Calculated properties

- hexagonal Al5W in P6322, (N(i) + V(Al)) complex, Al(6g) vacancy: PBEsol (remark: not checked against measurements; probably only metastable against splitting into two defects) formation energy above that of the most favorable N site, at the Al-rich extreme where the formation energy of a native defect falls to zero 2.10 eV, formation energy above that of the most favorable N site, at the W-rich extreme where the formation energy of a native defect falls to zero 1.61 eV, formation energy relative to the most stable N site, at the midpoint of the chemical potential range 1.86 eV
- orthorhombic Al2Ti in Cmmm, (N(i) + V(Al)) complex, V_Al on the 2b site, cell setting with a < b: PBEsol (remark: not checked against measurements) formation energy above that of the most favorable N site, at the Al-rich extreme where the formation energy of a native defect falls to zero 1.61 eV, formation energy above that of the most favorable N site, at the Ti-rich extreme where the formation energy of a native defect falls to zero 0.87 eV, formation energy relative to the most stable N site, at the midpoint of the chemical potential range 1.24 eV
- cubic Al2Ca in Fd-3m, (N(i) + V(Al)) complex, in a hole beside the vacant site: r²SCAN (remark: not checked against measurements) formation energy above that of the most favorable N site, at the Al-rich extreme where the formation energy of a native defect falls to zero 1.57 eV, formation energy above that of the most favorable N site, at the Ca-rich extreme where the formation energy of a native defect falls to zero 0.43 eV, formation energy relative to the most stable N site, at the midpoint of the chemical potential range 1.00 eV
- orthorhombic Rh2Si in Pnma, (N(i) + V(Rh)) complex, vacancy at the Rh 4c site, NN shell Si at 2.47 Å: PBEsol (remark: not checked against measurements) formation energy above that of the most favorable N site, at the Rh-rich extreme where the formation energy of a native defect falls to zero 2.02 eV, formation energy above that of the most favorable N site, at the Si-rich extreme where the formation energy of a native defect falls to zero 0.00 eV, formation energy relative to the most stable N site, at the midpoint of the chemical potential range 0.21 eV
- monoclinic CuAl in C2/m, (N(i) + V(Al)) complex, V_Al(4i) whose nearest neighbor is Cu at 2.43 Å, β = 125°: r²SCAN (remark: not checked against measurements; a lower pair with a displaced host atom isn't counted; probably only metastable against splitting into two defects) formation energy above that of the most favorable N site, at the Cu-rich extreme where the formation energy of a native defect falls to zero 0.81 eV, formation energy above that of the most favorable N site, at the Al-rich extreme where the formation energy of a native defect falls to zero 1.72 eV, formation energy relative to the most stable N site, at the midpoint of the chemical potential range 1.26 eV